DFT results

1. amorphous In-Ga-Zn-O (In:Ga:Zn = 1:1:4), O atom (bonded to 2 In and 2 Zn; 2.89 Å from the defect) at an O vacancy with one H 3.0 Å away (charge -1; as H on metal; the missing O was bonded to 1 In and 2 Zn; the metals nearest to the vacant site are In at 1.5 Å, Zn at 1.7 Å, Zn at 2.6 Å, Ga at 3.1 Å and Zn at 3.1 Å): r²SCAN (remark: not checked against measurements; a learned potential made the glass; metals trap two of the electrons, and in HSE06 such forms are almost never as stable as charge +1; without the cell's charged background, about 0.2 eV higher per unit of positive charge; with the core hole its sign may differ) initial-state O 1s binding-energy shift (relative to its element's mean in the defect-free film) -0.30 eV, initial-state O 1s binding-energy shift (relative to the same atom without the defect) -0.21 eV
2. amorphous Ga-Zn mixed oxide with a molar Ga-to-Zn ratio of 1:1, O atom (bonded to 2 Ga and 1 Zn; 2.68 Å from the defect) at an O vacancy (charge 0; the missing O was bonded to 3 Ga; nearest metals Ga at 1.5 Å, Ga at 1.9 Å, Ga at 2.1 Å, Zn at 3.2 Å and Zn at 3.6 Å): r²SCAN (remark: not checked against measurements; a learned potential made the glass; includes a lasting rearrangement of the glass; with the core hole its sign may differ) initial-state O 1s binding-energy shift (relative to its element's mean in the defect-free film) 0.35 eV, initial-state O 1s binding-energy shift (relative to the same atom without the defect) 0.17 eV
3. amorphous In-Zn mixed oxide with a molar In-to-Zn ratio of 1:1, O atom (bonded to 2 In and 2 Zn; 3.05 Å from the defect) at an O vacancy (charge 0; the missing O was bonded to 3 In and 1 Zn; nearest metals Zn at 1.6 Å, In at 2.0 Å, In at 2.0 Å, In at 2.9 Å and In at 3.1 Å): r²SCAN (remark: not checked against measurements; a learned potential made the glass; with the core hole its sign may differ) initial-state O 1s binding-energy shift (relative to its element's mean in the defect-free film) 0.24 eV, initial-state O 1s binding-energy shift (relative to the same atom without the defect) 0.15 eV
4. amorphous Ga-Zn oxide (Ga:Zn = 1:5), O atom (bonded to 4 Zn; 3.57 Å from the defect) at an O vacancy (charge +2; the missing O was bonded to 2 Ga and 1 Zn; nearest metals Ga at 2.1 Å, Zn at 2.6 Å, Zn at 3.0 Å, Ga at 3.3 Å and Zn at 3.4 Å): r²SCAN (remark: not checked against measurements; a learned potential made the glass; without the cell's charged background, about 0.2 eV higher per unit of positive charge; with the core hole its sign may differ) initial-state O 1s binding-energy shift (relative to its element's mean in the defect-free film) -0.17 eV, initial-state O 1s binding-energy shift (relative to the same atom without the defect) 0.33 eV
5. amorphous Ga-Zn mixed oxide with a molar Ga-to-Zn ratio of 1:2, O atom (neighbours Zn at 1.92 Å (which has 3 O), Zn at 1.98 Å (4 O), Zn at 1.99 Å (4 O), Zn at 2.04 Å (4 O)), pristine structure from quench run 7: r²SCAN (remark: not checked against measurements; a learned potential made the glass) initial-state O 1s binding-energy shift (relative to its element's mean in the defect-free film) 0.44 eV
6. amorphous In-Ga-Zn-O (In:Ga:Zn = 1:4:1), O atom (bonded to 2 Ga and 1 Zn; 2.93 Å from the defect) at an O vacancy holding two H (charge 0; as two H on metals; the missing O was bonded to 3 Ga; nearest metals Ga at 2.1 Å, Ga at 2.3 Å, Ga at 2.9 Å, Zn at 3.0 Å and Ga at 3.2 Å): r²SCAN (remark: not checked against measurements; a learned potential made the glass; includes a lasting rearrangement of the glass; with the core hole its sign may differ) initial-state O 1s binding-energy shift (relative to its element's mean in the defect-free film) -0.15 eV, initial-state O 1s binding-energy shift (relative to the same atom without the defect) -0.10 eV
7. amorphous Ga2O3, O atom (of a hydroxyl; neighbours Ga at 1.96 Å (which has 5 O), Ga at 1.99 Å (5 O); H at 0.988 Å; 0.99 Å from the defect) at interstitial H (charge -1; as a hydroxyl; nearest metals Ga at 2.4 Å, Ga at 2.6 Å, Ga at 2.6 Å, Ga at 2.7 Å and Ga at 2.8 Å): r²SCAN (remark: not checked against measurements; a learned potential made the glass; metals trap two of the electrons; includes a lasting rearrangement of the glass; without the cell's charged background, about 0.2 eV higher per unit of positive charge; with the core hole its sign may differ) initial-state O 1s binding-energy shift (relative to its element's mean in the defect-free film) -0.30 eV, initial-state O 1s binding-energy shift (relative to the same atom without the defect) 0.02 eV
8. amorphous In-Ga-Zn-O (In:Ga:Zn = 1:2:1), O atom (bonded to 2 In, 1 Ga and 1 Zn; 3.06 Å from the defect) at interstitial H (charge -1; as a hydroxyl; nearest metals Ga at 2.5 Å, In at 2.7 Å, In at 3.0 Å, Ga at 3.1 Å and Zn at 3.1 Å): r²SCAN (remark: not checked against measurements; a learned potential made the glass; it may ionize in a larger cell; metals trap two of the electrons, and in HSE06 such forms are almost never as stable as charge +1; without the cell's charged background, about 0.2 eV higher per unit of positive charge; with the core hole its sign may differ) initial-state O 1s binding-energy shift (relative to its element's mean in the defect-free film) 0.03 eV, initial-state O 1s binding-energy shift (relative to the same atom without the defect) 0.01 eV
9. amorphous In-Zn mixed oxide with a molar In-to-Zn ratio of 1:2, O atom (bonded to 1 In and 3 Zn; 2.73 Å from the defect) at an O vacancy (charge 0; the missing O was bonded to 1 In and 3 Zn; nearest metals Zn at 1.6 Å, In at 1.6 Å, Zn at 2.2 Å, Zn at 2.8 Å and In at 3.3 Å): r²SCAN (remark: not checked against measurements; a learned potential made the glass; it may ionize in a larger cell; with the core hole its sign may differ) initial-state O 1s binding-energy shift (relative to its element's mean in the defect-free film) 0.24 eV, initial-state O 1s binding-energy shift (relative to the same atom without the defect) 0.29 eV
10. amorphous In-Ga-Zn-O (In:Ga:Zn = 2:1:3), O atom (bonded to 3 In and 1 Zn; 4.00 Å from the defect) at an O vacancy with one H 2.2 Å away (charge -1; as H on metal; the missing O was bonded to 1 Ga and 2 Zn; the metals nearest to the vacant site are In at 1.6 Å, In at 1.8 Å, Ga at 2.5 Å, Zn at 2.6 Å and Zn at 3.2 Å): r²SCAN (remark: not checked against measurements; a learned potential made the glass; the structure isn't a minimum in HSE06; metals trap two of the electrons, and in HSE06 such forms are almost never as stable as charge +1; includes a lasting rearrangement of the glass; without the cell's charged background, about 0.2 eV higher per unit of positive charge; with the core hole its sign may differ) initial-state O 1s binding-energy shift (relative to its element's mean in the defect-free film) -0.16 eV, initial-state O 1s binding-energy shift (relative to the same atom without the defect) 0.06 eV
11. amorphous In-Ga-Zn-O (In:Ga:Zn = 10:1:1), O atom (bonded to 2 In and 1 Ga; 3.41 Å from the defect) at an O vacancy holding one H (charge +1; as H on metal; the missing O was bonded to 4 In; nearest metals In at 2.0 Å, In at 2.5 Å, In at 2.6 Å, In at 3.4 Å and In at 4.2 Å): r²SCAN (remark: not checked against measurements; a learned potential made the glass; without the cell's charged background, about 0.2 eV higher per unit of positive charge; with the core hole its sign may differ) initial-state O 1s binding-energy shift (relative to its element's mean in the defect-free film) -0.13 eV, initial-state O 1s binding-energy shift (relative to the same atom without the defect) 0.02 eV
12. amorphous form of InGaZnO₄, O atom (bonded to 2 In and 2 Ga; 2.80 Å from the defect) at an O vacancy with one H 4.1 Å away (charge -1; as H on metal; the missing O was bonded to 2 Ga and 1 Zn; the metals nearest to the vacant site are In at 2.0 Å, In at 2.1 Å, In at 2.4 Å, Ga at 2.8 Å and Ga at 3.5 Å): r²SCAN (remark: not checked against measurements; a learned potential made the glass; it may ionize in a larger cell; metals trap two of the electrons, and in HSE06 such forms are almost never as stable as charge +1; without the cell's charged background, about 0.2 eV higher per unit of positive charge; with the core hole its sign may differ) initial-state O 1s binding-energy shift (relative to its element's mean in the defect-free film) 0.41 eV, initial-state O 1s binding-energy shift (relative to the same atom without the defect) 0.18 eV
13. amorphous In-Ga-Zn-O (In:Ga:Zn = 1:3:2), O atom (bonded to 1 In, 2 Ga and 1 Zn; to 2 Ga and 1 Zn without the defect; 2.68 Å from the defect) at an O vacancy holding two H (charge +2; as one H on metal and a hydroxyl; the missing O was bonded to 2 Ga and 2 Zn; nearest metals Zn at 1.5 Å, Ga at 1.9 Å, Zn at 2.2 Å, Ga at 2.3 Å and Ga at 3.3 Å): r²SCAN (remark: not checked against measurements; a learned potential made the glass; without the cell's charged background, about 0.2 eV higher per unit of positive charge; with the core hole its sign may differ) initial-state O 1s binding-energy shift (relative to its element's mean in the defect-free film) 0.34 eV, initial-state O 1s binding-energy shift (relative to the same atom without the defect) 0.17 eV
14. amorphous In-Ga mixed oxide with a molar In-to-Ga ratio of 1:5, O atom (bonded to 3 Ga; 3.64 Å from the defect) at an O vacancy (charge 0; the missing O was bonded to 4 Ga; nearest metals Ga at 1.5 Å, Ga at 2.0 Å, Ga at 2.3 Å, Ga at 2.4 Å and Ga at 3.3 Å): r²SCAN (remark: not checked against measurements; a learned potential made the glass; with the core hole its sign may differ) initial-state O 1s binding-energy shift (relative to its element's mean in the defect-free film) -0.34 eV, initial-state O 1s binding-energy shift (relative to the same atom without the defect) -0.12 eV
15. amorphous In-Ga-Zn oxide (In:Ga:Zn = 4:1:1), O atom (bonded to 4 In; 3.13 Å from the defect) at an O vacancy holding one H (charge +1; as H on metal; the missing O was bonded to 4 In; nearest metals In at 2.1 Å, In at 2.2 Å, In at 2.3 Å, In at 2.8 Å and In at 3.8 Å): r²SCAN (remark: not checked against measurements; a learned potential made the glass; without the cell's charged background, about 0.2 eV higher per unit of positive charge; with the core hole its sign may differ) initial-state O 1s binding-energy shift (relative to its element's mean in the defect-free film) 0.19 eV, initial-state O 1s binding-energy shift (relative to the same atom without the defect) -0.03 eV
16. amorphous In-Ga-Zn-O (In:Ga:Zn = 5:1:3), O atom (bonded to 2 In and 1 Zn; 2.89 Å from the defect) at an O vacancy with one H 2.5 Å away (charge -1; as H on metal; the missing O was bonded to 3 In and 1 Zn; the metals nearest to the vacant site are In at 1.6 Å, In at 1.8 Å, Zn at 2.7 Å, In at 2.7 Å and In at 3.3 Å): r²SCAN (remark: not checked against measurements; a learned potential made the glass; metals trap two of the electrons, and in HSE06 such forms are almost never as stable as charge +1; without the cell's charged background, about 0.2 eV higher per unit of positive charge; with the core hole its sign may differ) initial-state O 1s binding-energy shift (relative to its element's mean in the defect-free film) -0.56 eV, initial-state O 1s binding-energy shift (relative to the same atom without the defect) 0.00 eV
17. amorphous In-Ga-Zn oxide (In:Ga:Zn = 3:2:1), O atom (neighbours Ga at 1.87 Å (which has 5 O), In at 2.22 Å (6 O), In at 2.24 Å (5 O), In at 2.28 Å (5 O); 2.54 Å from the defect) at interstitial H (charge -1; as H on metal; nearest metals In at 1.8 Å, Ga at 2.4 Å, Ga at 2.9 Å, In at 2.9 Å and Zn at 3.0 Å): r²SCAN (remark: not checked against measurements; a learned potential made the glass; usually not the lowest form at this charge; without the cell's charged background, about 0.2 eV higher per unit of positive charge; with the core hole its sign may differ) initial-state O 1s binding-energy shift (relative to its element's mean in the defect-free film) 0.30 eV, initial-state O 1s binding-energy shift (relative to the same atom without the defect) -0.34 eV
18. amorphous Ga-Zn oxide (Ga:Zn = 2:1), O atom (of a hydroxyl; neighbours Ga at 1.91 Å (which has 3 O), Zn at 1.98 Å (4 O); H at 0.966 Å; 0.97 Å from the defect) at interstitial H (charge -1; as a hydroxyl; nearest metals Zn at 2.3 Å, Ga at 2.5 Å, Ga at 3.1 Å, Zn at 3.4 Å and Ga at 3.4 Å): r²SCAN (remark: not checked against measurements; a learned potential made the glass; metals trap two of the electrons; without the cell's charged background, about 0.2 eV higher per unit of positive charge; with the core hole its sign may differ) initial-state O 1s binding-energy shift (relative to its element's mean in the defect-free film) -0.35 eV, initial-state O 1s binding-energy shift (relative to the same atom without the defect) 0.29 eV
19. amorphous In-Ga-Zn-O (In:Ga:Zn = 2:3:1), O atom (bonded to 1 In, 1 Ga and 1 Zn; 3.55 Å from the defect) at interstitial H (charge -1; as H on metal; nearest metals Zn at 1.7 Å, Zn at 2.0 Å, In at 2.4 Å, In at 2.8 Å and Ga at 3.6 Å): r²SCAN (remark: not checked against measurements; a learned potential made the glass; usually not the lowest form at this charge; includes a lasting rearrangement of the glass; without the cell's charged background, about 0.2 eV higher per unit of positive charge; with the core hole its sign may differ) initial-state O 1s binding-energy shift (relative to its element's mean in the defect-free film) -0.88 eV, initial-state O 1s binding-energy shift (relative to the same atom without the defect) -0.08 eV
20. amorphous In-Ga-Zn-O (In:Ga:Zn = 2:1:1), O atom (bonded to 2 In and 1 Ga; 2.95 Å from the defect) at interstitial H (charge -1; as H on metal; nearest metals In at 1.8 Å, In at 2.7 Å, Zn at 2.8 Å, Zn at 2.9 Å and Zn at 3.5 Å): r²SCAN (remark: not checked against measurements; a learned potential made the glass; usually not the lowest form at this charge; without the cell's charged background, about 0.2 eV higher per unit of positive charge; with the core hole its sign may differ) initial-state O 1s binding-energy shift (relative to its element's mean in the defect-free film) 0.09 eV, initial-state O 1s binding-energy shift (relative to the same atom without the defect) 0.01 eV
21. amorphous In-Ga-Zn-O (In:Ga:Zn = 5:1:6), O atom (bonded to 1 In and 3 Zn; to 1 In and 2 Zn without the defect; 2.78 Å from the defect) at interstitial H (charge -1; as H on metal; nearest metals Zn at 1.7 Å, Zn at 1.8 Å, Zn at 2.9 Å, Zn at 2.9 Å and In at 3.1 Å): r²SCAN (remark: not checked against measurements; a learned potential made the glass; usually not the lowest form at this charge; without the cell's charged background, about 0.2 eV higher per unit of positive charge; with the core hole its sign may differ) initial-state O 1s binding-energy shift (relative to its element's mean in the defect-free film) -0.21 eV, initial-state O 1s binding-energy shift (relative to the same atom without the defect) 0.01 eV
22. amorphous In-Ga-Zn-O (In:Ga:Zn = 3:1:2), O atom (bonded to 2 In, 1 Ga and 1 Zn; 3.24 Å from the defect) at an O vacancy holding two H (charge +2; as one H on metal and a hydroxyl; the missing O was bonded to 4 In; nearest metals In at 2.1 Å, In at 2.3 Å, In at 2.3 Å, In at 2.6 Å and Ga at 3.5 Å): r²SCAN (remark: not checked against measurements; a learned potential made the glass; without the cell's charged background, about 0.2 eV higher per unit of positive charge; with the core hole its sign may differ) initial-state O 1s binding-energy shift (relative to its element's mean in the defect-free film) -0.01 eV, initial-state O 1s binding-energy shift (relative to the same atom without the defect) -0.29 eV
23. amorphous In-Ga mixed oxide with a molar In-to-Ga ratio of 2:1, O atom (bonded to 2 In and 1 Ga; 3.87 Å from the defect) at interstitial H (charge +1; as a hydroxyl; nearest metals Ga at 2.4 Å, In at 2.6 Å, Ga at 2.7 Å, In at 2.7 Å and Ga at 2.8 Å): r²SCAN (remark: not checked against measurements; a learned potential made the glass; without the cell's charged background, about 0.2 eV higher per unit of positive charge; with the core hole its sign may differ) initial-state O 1s binding-energy shift (relative to its element's mean in the defect-free film) 0.12 eV, initial-state O 1s binding-energy shift (relative to the same atom without the defect) 0.10 eV
24. amorphous In-Zn mixed oxide with a molar In-to-Zn ratio of 1:5, O atom (bonded to 3 In and 1 Zn; to 2 In and 2 Zn without the defect; 2.19 Å from the defect) at interstitial H (charge -1; as a hydroxyl; nearest metals Zn at 2.4 Å, Zn at 2.4 Å, Zn at 2.6 Å, Zn at 2.8 Å and In at 2.9 Å): r²SCAN (remark: not checked against measurements; a learned potential made the glass; it may ionize in a larger cell; metals trap two of the electrons, and in HSE06 such forms are almost never as stable as charge +1; without the cell's charged background, about 0.2 eV higher per unit of positive charge; with the core hole its sign may differ) initial-state O 1s binding-energy shift (relative to its element's mean in the defect-free film) -0.20 eV, initial-state O 1s binding-energy shift (relative to the same atom without the defect) -0.02 eV